{"formula": "amorphous In-Ga-Zn oxide (In:Ga:Zn = 1:3:6)", "case": "nearest metal to an H on metal at an O vacancy holding one H (charge -1; with two electrons trapped on metals)", "xc": "r2SCAN ΔSCF", "remark": "not checked against measurements; a learned potential made the glass; some sites may ionize in a larger cell; some sites include a lasting rearrangement of the glass; most sites are probably less stable than at charge +1", "1σ spread of the Zn 2p core-level binding-energy shift over 16 sites where that atom is Zn [eV]": 0.25}